Computed values

Task: estimate the r²SCAN result for K₂SnGeCl₆ (Pm, #6).
Answer: CBM effective mass 1.71 m0

Q: What does PET-OMat-S (machine-learned potential) give for VIrSi (F-43m)?
A: The lowest zone-centre optic mode frequency (negative when imaginary) is 246.7 1/cm.